RPBE//rev-vdW-DF2 gives the surface reaction H2(a) → 2 H(a) on ruthenium (10-15) precovered with 1.8 dmbd molecules per square nanometre (1.69 nm² cell, dmbd: 2,3-dimethylbutadiene) (remark: no saddle was found on the path) an E_max(proposed path) − E(separately adsorbed products) of 0.69 eV and a highest energy on the proposed pathway, relative to the vapour-phase reactant of -0.33 eV.
rev-vdW-DF2 gives the Si2H6* → SiH3SiH2* + H* step on Ni/Si-terminated NiSi(111) carrying 1.3 preadsorbed N,N'-diisopropylacetamidinate (iPr-amd) ligands per nm² (1.54 nm² cell, iPr-amd: N,N'-diisopropylacetamidinate) (remark: this method missed its lab check on clean surfaces' barriers; the layer rearranges into a higher form than its reference, and a lower one may exist; the barrier may be far too high, as the top wasn't joined to the reactant; no saddle, as the path falls straight to the products) an E_max(proposed path) − E(separately adsorbed products) of 1.57 eV.
r²SCAN+rVV10//rev-vdW-DF2 predicts that the reaction H2O2* → 2 OH* on Mo(110) precovered with 10.7 O per nm² (1.12 nm² cell) (remark: the same calculation in rev-vdW-DF2 missed its lab check on clean surfaces' barriers; the layer has a lower arrangement that the search missed; no saddle, as the path falls straight to the products; the top lies below the separated reactants or products) has an E_max(proposed path) − E(separately adsorbed products) of 5.51 eV.